Ta₃Mo₄(001) surface (I4/mmm) (11.2 Å film) was studied in DFT-r2SCAN, where its density of states within about 0.2 eV of the Fermi level equals 1.530 states/eV per atom. GdCu₂Si₂(100) surface (I4/mmm) (4.0 Å film) was studied in PBEsol+SOC (remark: doubtful), where its density of states within about 0.2 eV of the Fermi level equals 0.615 states/eV per atom. Within BEEF-vdW, Pd₂P(110) surface (Cmc2₁) (7.9 Å film) is found to have a density of states within about 0.2 eV of the Fermi level of 0.518 states/eV per atom. The (100) surface of Ag2Cu5 (I4/mmm) (4.1 Å film) was studied in DFT-HSE06, where its density of states within about 0.2 eV of the Fermi level equals 0.243 states/eV per atom.